formula & symmetry & system & method & remark & result \\
\hline
LiNaB$_{12}$C$_{2}$ & Pm & - & PET-MAD-S 1.6 (machine-learned potential) & - & polycrystalline shear wave velocity 8.268 km/s; Debye temperature (elastic) 1367 K \\
ordered AlAs$_{0.375}$Sb$_{0.625}$ & Pm & neutral As on the Sb site (site 1 of 4), 64-atom cell, from the pure elements & PBEsol & - & E$_{form}$ -0.61 eV \\
Cu3Si & P63/mmc & (0001) surface, 6.1 Å film & r2SCAN+D4 & doubtful & density of electronic states g(E) within roughly 0.2 eV on either side of the Fermi level 0.329 states/eV per atom \\
Pb3SnS3Se & R3m & - & PET-OMAD-S (machine-learned potential) & - & polycrystalline shear modulus in the Voigt-Reuss-Hill approximation 24.35 GPa; Hill-averaged Young's modulus 63.30 GPa; C11 84.66 GPa; C12 28.41 GPa; C13 45.07 GPa; C33 67.83 GPa \\
Al$_{6}$AuBa & P4/mmm & neutral Ba on the Al site (5-fold site), 32-atom cell & HSE06 & - & density of electronic states g(E) within roughly 0.4 eV on either side of the Fermi level 0.278 states/eV per atom \\
Al$_{11}$Sr$_{3}$ & C2/m & Ga at the Al position (12-fold site), 1 in 22 & HSE06 & - & density of electronic states g(E) within roughly 0.4 eV on either side of the Fermi level 0.323 states/eV per atom \\
W$_{2}$TiHfAs$_{4}$ & Cm & - & LAK & - & density of electronic states g(E) within roughly 0.4 eV on either side of the Fermi level 0.373 states/eV per atom \\
VNb$_{2}$HfN$_{4}$ & P3m1 & neutral Hf on the Nb site (site 1 of 2), 32-atom cell, from the pure elements & PBEsol & - & E$_{form}$ -0.79 eV \\
InTi$_{3}$N(100) & C2/m & 13.3 Å film & r2SCAN & - & density of electronic states g(E) within roughly 0.2 eV on either side of the Fermi level 0.789 states/eV per atom \\
Ni$_{4}$La$_{3}$Si$_{2}$(110) & C2/m & 14.9 Å film & HSE06 & - & electron work function 3.37 eV \\
AuLaO$_{3}$(100) & P2$_{1}$/m & 11.4 Å film & PBEsol & - & ionization energy 4.23 eV \\
Ge$_{3}$N$_{4}$ & I4$_{1}$/amd & Zn at the Ge position (4-fold site), 1 in 12 & r2SCAN & - & cell parameter a 5.832 angstrom; lattice constant c 8.287 angstrom; mean dopant-site bond length (CN = 4) 1.981 angstrom; per-atom volume change ΔV/V$_{0}$ 1.359 % \\
Pd$_{2}$Pt$_{9}$Ti & P4/mmm & neutral Pd vacancy defect, 24-atom cell & BEEF-vdW & - & density of electronic states g(E) within roughly 0.4 eV on either side of the Fermi level 1.057 states/eV per atom \\
Y$_{3}$CTe & Cmcm & Gd at the Y position (14-fold site), 1 in 18 & PBEsol+SOC & doubtful: the cells may be in different spin or electronic states, so their differences needn't come from the stated change & density of electronic states g(E) within roughly 0.4 eV on either side of the Fermi level 0.760 states/eV per atom \\
Cu$_{5}$Co$_{2}$(100) & Immm & 4.9 Å film & r2SCAN & doubtful & density of electronic states g(E) within roughly 0.2 eV on either side of the Fermi level 0.394 states/eV per atom; degree of spin polarisation around E$_{F}$ -10.34 % \\
Ni$_{7}$W$_{6}$(10-11) & R-3m & 8.0 Å film & r2SCAN+rVV10 & - & electron work function 4.68 eV \\
ZnMg$_{2}$Ba$_{3}$(101) & P4/mmm & 11.7 Å film & HSEsol & - & electron work function 2.61 eV \\
RhSc$_{2}$GeSi(001) & C2/m & 8.4 Å film & r2SCAN & - & density of electronic states g(E) within roughly 0.2 eV on either side of the Fermi level 0.458 states/eV per atom \\
Ga$_{8}$NAs$_{7}$ & R3 & neutral Ga vacancy defect (site 3 of 4), 32-atom cell & PBEsol+D3 & - & theoretical energy gap between occupied and unoccupied states 0.000 eV \\
GaIn$_{3}$PSb$_{3}$ & R3m & Si at the P position, 1 in 4 & r2SCAN & - & substitution energy 1.19 eV \\
Ru5Pt2 & Immm & (010) surface, 7.6 Å film & vdW-DF & - & theoretical E$_{gap}$ 0.00 eV \\
CdRb$_{2}$O$_{2}$(001) & Pbcn & 12.6 Å film & SG4 & - & electron affinity 1.53 eV \\
GaRhCaSr(11-20) & R3m & 10.6 Å film & rMS-RPBEl & - & density of electronic states g(E) within roughly 0.2 eV on either side of the Fermi level 0.679 states/eV per atom \\
ordered GeS0.25Se0.25Te0.5 & R3m, No. 160 & - & HSE06 & - & theoretical width of the largest electronic gap close to E$_{F}$ 0.571 eV; theoretical energy gap between occupied and unoccupied states 0.571 eV \\
RhIr$_{8}$(100) & I4/mmm & 16.2 Å film & optB88-vdW & - & electron work function 4.56 eV \\
Au$_{4}$TiMg & - & thin film exposing the (010) face, about 9 Å thick ({001} on the underlying tetragonal axes), with Hg for the outermost Au & PBEsol & - & density of electronic states g(E) within roughly 0.2 eV on either side of the Fermi level 0.802 states/eV per atom \\
Cu$_{2}$RhSc$_{3}$ & P-3m1 & - & r2SCAN & - & cell parameter a 4.565 angstrom; lattice constant c 11.20 angstrom; density ρ 5.997 g/cm3; mean nearest-neighbor separation 2.787 angstrom; shortest interatomic distance 2.780 angstrom \\
K$_{2}$RbCsOI$_{2}$ & I4mm & neutral O self-interstitial, 35-atom cell, from the pure elements & LDA & doubtful: it includes the strain energy of another functional's geometry & E$_{form}$ -1.27 eV \\
CoFe$_{11}$ & P-6m2 & - & optB86b-vdW & - & density of electronic states g(E) within roughly 0.4 eV on either side of the Fermi level 1.370 states/eV per atom \\
YSr$_{4}$Se$_{5}$ & I4/m & Zr at the Sr position, 1 in 16 & optB88-vdW & - & density of electronic states g(E) within roughly 0.4 eV on either side of the Fermi level 0.249 states/eV per atom \\
Ga$_{5}$Pd & I4/mcm & neutral interstitial N, 24-atom cell, Pd-rich & LDA & doubtful: it includes the strain energy of another functional's geometry & E$_{form}$ -0.14 eV \\
Pt$_{2}$SrBaTe$_{2}$ & Imm2 & - & PBEsol & - & mean atomic volume 27.0 Å3/atom \\